DFT results

We ran rVV10 on VSn2PtSe8 (vanadium tin platinum selenide) (space group P3m1) ([0001] axis strained by +1.6%, remaining dimensions unchanged) and found that its net magnetic moment μ is 0.10 μB per atom.
We ran r²SCAN on Br5ClRb2Sn (space group I4mm) and found that its median photon energy hν for optical transitions is 8.472 eV.